Computed values

## monoclinic ordered Y2Si1.5Ge0.5O7 [Pm]
r2SCAN+rVV10 results
cell volume per atom: 12.9 A^3/atom